Simulation summary

At the HSE level, monoclinic Cl₆CsFeSb [No. 5] shows a calculated Eg of 3.56 eV. According to r²SCAN, trigonal CdZnS₂ (cadmium zinc sulfide) [No. 156] has a shear modulus G of 23.3 GPa, a Young's modulus of elasticity of 62.5 GPa, a Poisson's ratio (μ) of 0.34, a ρ of 4.49 g/cm^3, an incompressibility K of 66.1 GPa and a universal anisotropic index of 0.30. According to r²SCAN, tetragonal Sc₂TiGaC (scandium titanium gallium carbide) [No. 123] has an atomic volume of 16.5 Å3/atom. At the r²SCAN level, orthorhombic ScZn intermetallic [No. 62] shows an electronic DOS at the Fermi energy of 0.78 per eV per atom. At the r²SCAN level, rhombohedral Ca₂Ni₁₆Ga intermetallic [No. 160] shows a calcium 3d density of states at the Fermi energy per eV per calcium atom of 0.14, a nickel 3d density of states at the Fermi energy per eV per nickel atom of 1.07, a gallium 4s density of states at the Fermi energy per eV per gallium atom of 0.12 and a gallium 4p density of states at the Fermi energy per eV per gallium atom of 0.21. At the r²SCAN level, RhTaO4 [I41md] shows a number of electrons in occupied 4d states per Rh atom of 7.2, a Rh 4d-band center vs. VBM (occupied states) of -2.75 eV, a number of electrons in occupied 5d states per Ta atom of 2.3, a Ta 5d-band center vs. VBM (occupied states) of -5.62 eV, a number of electrons in occupied 2p states per O atom of 4.9 and an O 2p-band center vs. VBM (occupied states) of -4.65 eV. According to r2SCAN+rVV10, triclinic C₁₀H₁₄F₆N₂O₄V₂ [No. 2] has an abs(CQ) for V of 4.93 MHz and a max. NQR freq. (V) of 1.04 MHz. According to r²SCAN, tetragonal Mg₃₀ZnSnO₃₂ (magnesium zinc tin oxide) [No. 123] has an atomic volume of 9.6 Å3/atom. At the r2SCAN+rVV10 level, TlPdNpTe3 [P21/m] shows a number of electrons in occupied 5f states per Np atom of 4.1, a band center ε_5f − EF of occupied Np states of -1.01 eV, a number of electrons in occupied 5s states per Te atom of 1.7, a band center ε_5s − EF of occupied Te states of -10.97 eV, a number of electrons in occupied 5p states per Te atom of 4.2 and a band center ε_5p − EF of occupied Te states of -2.48 eV. According to r²SCAN, monoclinic V₃Ni₆Ga intermetallic [No. 11] has a net spin moment of 0.00 μB per atom. At the r²SCAN level, hexagonal Ni₂Zn₃Sn₂ intermetallic [No. 194] shows a bulk resistivity times mean free path along the axis where the product is largest of 22.2 ×10⁻¹⁶ Ω m². At the r2SCAN+rVV10 level, C4H8ClN [P21/c] shows a calculated Eg^dir of 5.87 eV. At the r2SCAN+U level, trigonal AgZnFeF₆ (silver zinc iron fluoride) [No. 163] shows a shear modulus G of 16.3 GPa, a Young's modulus of elasticity of 44.4 GPa, a Poisson's ratio (μ) of 0.36, a ρ of 4.60 g/cm^3, an incompressibility K of 45.5 GPa and a universal anisotropic index of 1.5. According to r²SCAN, hexagonal Zr₂Fe₃Rh intermetallic [No. 194] has an atomic volume of 15.2 Å3/atom. According to r²SCAN, monoclinic Cu₁₀Al₇ intermetallic [No. 12] has an electronic DOS at the Fermi energy of 0.20 per eV per atom. At the r²SCAN level, orthorhombic CN₂Zr₃ [No. 71] shows a spectral width of the hyperbolic regime of 0.00 eV and a mean interband ε″ (800–2500 nm) of 11. According to r2SCAN+rVV10, monoclinic GeLaRbSe₄ [No. 4] has an abs(CQ) for La of 33.0 MHz, a max. NQR freq. (La) of 6.89 MHz, a Vzz at the Ge nucleus of -2.20 ×10²¹ V/m², an electric field gradient asymmetry η at the germanium nucleus of 0.61, an abs(CQ) for Ge of 10.4 MHz and a max. NQR freq. (Ge) of 1.68 MHz. According to r2SCAN+rVV10, CsLiPtCl6 [P312] has an atomic volume of 29.5 Å3/atom. At the r²SCAN level, hexagonal EuN₇Si₄Y [No. 186] shows a density-of-states mass of conduction electrons of 0.56 mₑ, an electron effective density of states (Nc) at 300 K of 1.1e+19 per cm³, an energy separation to the next conduction band of the same spin of 0.00 eV, an energy offset to the CBM of the other spin channel of 0.12 eV, an effective mass of holes of 16 mₑ and a hole DOS mass mdh of 11 mₑ. At the r²SCAN level, rhombohedral V₂Pd₂C (vanadium palladium carbide) [No. 166] shows an interband contribution to ε2 at 0.5 eV of 80, an interband contribution to ε2 at 0.75 eV of 49, an interband contribution to ε2 at 1 eV of 32, an interband contribution to ε2 at 1.25 eV of 24, an interband contribution to ε2 at 1.5 eV of 22 and an interband contribution to ε2 at 2 eV of 33. According to r²SCAN, SrAgAu2Ga [I-4m2] has a strontium 4d density of states at the Fermi energy per eV per strontium atom of 0.30, a silver 4d density of states at the Fermi energy per eV per silver atom of 0.042, a gold 5d density of states at the Fermi energy per eV per gold atom of 0.073, a gallium 4s density of states at the Fermi energy per eV per gallium atom of 0.080 and a gallium 4p density of states at the Fermi energy per eV per gallium atom of 0.60. At the r²SCAN level, hexagonal Mg₂IrSi (magnesium iridium silicide) [No. 194] shows a shear modulus G of 77.1 GPa, a Young's modulus of elasticity of 190 GPa, a Poisson's ratio (μ) of 0.23, a ρ of 6.72 g/cm^3, an incompressibility K of 108 GPa and a universal anisotropic index of 0.32. According to r²SCAN, TaCo6Al5 [Cmmm] has a formation enthalpy of -0.49 eV atom⁻¹. At the r2SCAN shifted to the HSE06 gap level, Cu(AsF6)F [Imma] shows an index of refraction along a at a wavelength of 589 nm of 1.45, a b-axis refractive index at 589 nm of 1.39 and a refractive index nc at 589 nm of 1.40.